AlAsN₂O(010) [Cc] (11.6 Å thick layer) was studied in DFT (PBEsol), where its ionisation energy equals 6.40 eV.
Within DFT (PBEsol), InGaNSb(112̄0) [P3m1] (3.9 Å thick layer) is found to have an ionisation energy of 4.96 eV.
Within PW91, ordered ZnSe₀.₅Te₀.₅(112̄0) [R3m] (6.3 Å thick layer) is found to have an ionisation energy of 5.51 eV.
Ge₂Si(100) [Imma] (film thickness: 7.9 Å, termination: H) was studied in DFT (PBEsol), where its ionisation energy equals 4.50 eV.
The (110) surface of AgGaTe2 [I-42d] (6.7 Å film) was studied in r2SCAN+D3(BJ), where its ionisation energy equals 5.48 eV.
As measured, MoO3 (Pnma) has an ionisation energy of 9.5 eV. A freestanding sheet of MoO₃-II (2 monolayers) was studied in PBE0@PBE, where its ionisation energy equals 9.96 eV.
Within DFT (r2SCAN), AgAlO₂(010) [Pna2₁] (6.9 Å thick layer) is found to have an ionisation energy of 6.00 eV.
A neutral sulfur-on-tungsten antisite (next to 5 S and 1 Se) in a sheet of W₂MoS₅Se (cell size N_atoms = 27) was studied in revPBE (remark: doubtful), where its ionisation energy equals 5.10 eV.
ScCu₃In₂O₆(010) [C2/m] (14.8 Å thick layer) was studied in DFT (PBE), where its ionisation energy equals 4.28 eV.
A sheet of Hf3S5Se [Cm] (1 layer) was studied in HSE06@PBE, where its ionisation energy equals 6.56 eV.
A freestanding sheet of ordered GaSe₀.₅S₀.₅ [Cm] (4 monolayers) was studied in PBE+D3(BJ) (remark: doubtful), where its ionisation energy equals 5.09 eV.
As measured, SrF2 (Fm-3m) has an ionisation energy of 10.96 eV (printed as work function, counted from valence band top). fluorite-type SrF₂(111) (13.3 Å thick layer) was studied in hybrid DFT (HSE06), where its ionisation energy equals 9.30 eV.
A film, in (100) orientation, of InGaO₃ (with a thickness of about 13 Å, orientation given in the ordered crystal's own axes) was studied in HSE06@PBE, where its ionisation energy equals 7.94 eV.
A sheet of SiSSe [P3m1] (1 layer) was studied in r2SCAN+rVV10 (remark: doubtful), where its ionisation energy equals 5.87 eV.
Within PBE+D3(BJ), a freestanding sheet of portlandite CaH₂O₂ (2 monolayers) is found to have an ionisation energy of 4.82 eV.
A freestanding sheet of SnSSe [Cm] (thickness 1 layer) was studied in PBE+rVV10L (remark: doubtful), where its ionisation energy equals 6.20 eV.